rev-vdW-DF2 predicts that P on the O site (PO) (site 4 of 4) in BaH2O7Cl2 [C2/c, no. 15] (1 out of 14) has a net spin magnetisation per cell of 1 μ_B and a largest atomic spin magnetic moment of 0.367 μ_B.
DFT-r2SCAN predicts that Sc substituting for Zr in ZrCu2Sn [P63/mmc] (1 in 8) has a substitutional energy of -0.63 eV.
DFT-r2SCAN predicts that neutral antisite Ga on the Sn sublattice (GaSn) (4-fold site) in Sr2Cu4GaSn3 [P-4m2, no. 115] (supercell size: 30 atoms) has an electronic DOS in a window of about ±0.4 eV centered on the Fermi energy of 0.406 states/eV per atom.
WC gives the (0001) surface of InSnBr3 [R-3] (14.2 Å film) a conduction band minimum below the vacuum level of 2.68 eV.
WC gives the (100) surface of VMo4 [C2/m] (6.3 Å film) a calculated electronic band gap of 0.00 eV.
DFT-PBEsol gives Mg2MnSe3 [Imm2] (remark: not the ground state) a total magnetic moment per atom of 0.83 μ_B/atom.
DFT-r2SCAN predicts that a (0001)-oriented surface of Ba3MnN3 [P6_3/m, no. 176] (10.9 Å slab) has a largest atomic spin magnetic moment of 1.310 μ_B.
PET-OMat-S (machine-learned potential) predicts that FePtNi6 [P-6m2, no. 187] has a ΔE_f of -0.05 eV atom⁻¹.
PBEsol+DMFT gives Mn2CoZn [F-43m] a maximum dynamically screened moment of a d shell in the paramagnetic state of 2.668 μ_B and a largest instantaneous d-shell magnetic moment of 3.060 μ_B.
HISS gives a (11-20)-oriented surface of SrHOBr [P6_3mc, no. 186] (10.4 Å slab) an E_vac − E_VBM of 7.43 eV.
DFT-r2SCAN gives Y6AsBi3Sb2 [C2, no. 5] an electronic DOS in a window of about ±0.4 eV centered on the Fermi energy of 0.127 states/eV per atom and a mixing enthalpy with respect to C2/m Y6AsSb5 and C2/m Y6AsBi5 of 0.781 meV per atom.
DFT-HSE06 gives neutral antisite Cu on the In sublattice (CuIn) in La3Rh2CuIn3 [P31m, no. 157] (supercell size: 27 atoms) an electronic DOS in a window of about ±0.4 eV centered on the Fermi energy of 0.526 states/eV per atom.
DFT-HSE06 gives Sr2PdAuIn4 [Amm2, no. 38] a calculated electronic band gap of 0.00 eV.
DFT-PBEsol predicts that the (10-10) surface of ZrNiGa [P-62m] (5.9 Å film) has a work function φ of 3.81 eV.
DFT-HSE06 gives a (010)-oriented surface of TiGa2F8 [C2/m, no. 12] (10.3 Å slab) a ⟨d_NN⟩ of 1.861 Å, a vertical distance between the film's topmost and bottommost nuclei of 9.326 Å and a shortest interatomic contact of 1.749 Å.
r2SCAN+D3(BJ) gives Hf3TiSe8 [R-3m] a calculated electronic band gap of 0.32 eV.
DFT (LDA) gives Cu substituting for Mn in AlB2-type MnB2 [P6/mmm] (1 in 8) an electronic DOS in a window of about ±0.4 eV centered on the Fermi energy of 0.361 states/eV per atom, a spin polarization P close to the Fermi level of 20.72 %, a net spin magnetisation per cell of 3.501 μ_B and a largest atomic spin magnetic moment of 2.414 μ_B.
DFT-PBEsol predicts that Y2CrMnO6 [P2_1/c, no. 14] (remark: not the ground state) has a largest atomic spin magnetic moment of 3.299 μ_B.
vdW-DF3-opt2 predicts that Ga substituting for S (site 2 of 3) in ZrS3 [P21/m] (1 in 36) (remark: doubtful: it includes the strain energy of another functional's geometry) has a substitutional energy of 1.30 eV.
DFT-r2SCAN predicts that the neutral N interstitial (N_i) in SrMg6Al2 [P4/mmm, no. 123] (supercell size: 72 atoms) has a greatest distance moved by any host atom of 0.194 Å.
DFT-PBEsol predicts that a (11-20)-oriented surface of CuGePSe [R3m, no. 160] (13.4 Å slab) has an electronic DOS in a window of about ±0.2 eV centered on the Fermi energy of 0.208 states/eV per atom.
MACE-MPA-0 (machine-learned potential) predicts that Ca3MnGa3Ge2 [P-62m, no. 189] has a C44 of 40.02 GPa, a Poisson's ratio (Hill) of 0.249, a longitudinal sound velocity v_l (polycrystalline) of 4.291 km/s, a shear sound speed (polycrystalline) of 2.482 km/s and a Debye temperature from elastic constants of 295.9 K.
DFT-PBEsol gives a (101)-oriented surface of Rb2Hg2SnI4 [I4/mmm, no. 139] (12.5 Å slab) an E_vac − E_VBM of 4.35 eV.
mBJ predicts that InScAl2O6 [Cm] has a CBM effective mass of 0.62 mₑ.
TM predicts that Rb on the Ba site (RbBa) (site 2 of 3) in Ba5Hf4S13 [I4/mmm, no. 139] (1 out of 10) (remark: doubtful: the moment doesn't fit the electron count, so bands are partly filled on this k-mesh) has a net spin magnetisation per cell of 0.547 μ_B and a largest atomic spin magnetic moment of 0.043 μ_B.
r2SCAN+D3(BJ) predicts that Te2P2S [C2/m] has a mean atomic volume of 23.2 Å³/atom.
r2SCAN+rVV10 predicts that a (010)-oriented surface of Zr2CoSi2 [C2/m, no. 12] (7.7 Å slab) has a γ_surf of 2.78 J m-2.
DFT-r2SCAN gives Au on the Pd site (AuPd) in CaMgPd2Si2 [P-3m1, no. 164] (1 out of 18) a unit-cell parameter a of 4.251 Å, a unit cell dimension c of 6.983 Å, a ⟨d⟩ from the doped site to its 7 NNs of 2.728 Å and a relative change in volume per atom of 0.263 %.
MACE-MPA-0 (machine-learned potential) predicts that Sc5IrIn4 [P4/mmm, no. 123] has a ΔE_f of -0.56 eV atom⁻¹.
DFT-r2SCAN gives Ba3Pd2Zn4 [C2/m, no. 12] an electronic DOS in a window of about ±0.2 eV centered on the Fermi energy of 0.639 states/eV per atom.
DFT-r2SCAN predicts that a neutral In monovacancy (VIn) (site 1 of 2) in In2Ga3Al3Sb8 [P1, no. 1] (pure-element reservoirs, 32-atom supercell) (remark: doubtful) has a ΔE_f of 2.54 eV.
DFT-r2SCAN predicts that a neutral H interstitial in Ba2Ru3O10 [P-1] (30-atom cell) has an electronic DOS in a window of about ±0.4 eV centered on the Fermi energy of 0.520 states/eV per atom.